Computed values

Tl2Ti2O7 (C2/m) was studied in r²SCAN, where its ΔHf equals -2.15 eV/atom.
Within MACE-MPA-0 (machine-learned potential), ordered Ta₁.₅Nb₁.₅In (I4mm, #107) is found to have a GH of 52.74 GPa, a Hill Young's modulus EH of 140.9 GPa, a stiffness matrix element C11 of 235.6 GPa, a stiffness matrix element C12 of 94.54 GPa, a stiffness matrix element C13 of 111.0 GPa and a stiffness matrix element C33 of 185.8 GPa.